We ran LAK on r²SCAN geometries on a Zn atom (bonded to 4 O; 3.86 Å from the defect) at interstitial H (charge -1; as a hydroxyl; nearest metals Zn at 2.4 Å, Zn at 2.5 Å, Zn at 2.7 Å, Zn at 2.8 Å and In at 2.8 Å) in amorphous In-Zn-O with In:Zn = 1:5 (remark: such values missed their lab check; a learned potential made the glass; it may ionize in a larger cell; metals trap two of the electrons, and in HSE06 such forms are almost never as stable as charge +1; includes a lasting rearrangement of the glass) and found that its ⁶⁷Zn NMR quadrupolar coupling parameter C_Q is 19.3 MHz.
We ran r2SCAN on a Zn atom (bonded to 4 O; 3.79 Å from the defect) at interstitial H (charge +1; as a hydroxyl; nearest metals Ga at 2.4 Å, Zn at 2.4 Å, Ga at 2.7 Å, Ga at 2.7 Å and Zn at 2.9 Å) in amorphous Ga-Zn oxide (Ga:Zn = 1:1) (remark: such values missed their lab check; a learned potential made the glass; includes a lasting rearrangement of the glass) and found that its ⁶⁷Zn NMR quadrupolar coupling parameter C_Q is 21.4 MHz and its EFG asymmetry parameter η is 0.46.